Within r²SCAN, B2Mn2Y in C2/c is found to have a formation enthalpy of -0.33 eV per atom.
Within r²SCAN, Ag5AuPd6 in Cmmm is found to have a Drude plasma energy ħΩ_p of 6.04 eV, an rms band velocity at the Fermi level of 7.56 ×10⁵ m/s, a ρ0 × λ of 11.2 ×10⁻¹⁶ Ω m², a smallest intraband plasma frequency of 5.60 eV, a largest principal plasma frequency of 6.25 eV and a ρ0λ along the best axis of 10.0 ×10⁻¹⁶ Ω m².
C7H6NNaO3S2 in P212121 was studied in r2SCAN+rVV10, where its average QTAIM charge of Na equals 0.90 e, its average QTAIM charge of C equals 0.00 e, its average QTAIM charge of O equals -1.35 e, its average QTAIM charge of N equals -1.47 e, its average QTAIM charge of H equals 0.25 e and its average QTAIM charge of S equals 1.54 e.
Within r²SCAN, NiCo2Te4 in C2/m is found to have an unsigned on-site spin magnetic moment (Ni, w/ SOC) of 0.48 μB and an unsigned on-site spin magnetic moment (Co, w/ SOC) of 0.33 μB.
Within r²SCAN, La3Ir4Al7 in C2/m is found to have a L* value of 80, a CIELAB a* (+ red, − green) of -1, a CIELAB yellow-blue coordinate b* of 6 and a CIELAB chroma of 6.
Within r²SCAN, HfOsTi4 in C2/m is found to have a volume per atom of 17.1 Å³/atom.
GaSe8Ti2V2 in Imm2 was studied in r²SCAN, where its largest spin magnetic moment in an atom-centered sphere equals 1.90 μB and its altermagnetic stabilisation energy, min E_other − min EAM equals -161 meV per magnetic atom.
La4SiAs2Se in P2/m was studied in r2SCAN+rVV10, where its L* value equals 61, its CIELAB a* (+ red, − green) equals 3, its CIELAB yellow-blue coordinate b* equals -3 and its CIELAB chroma equals 4.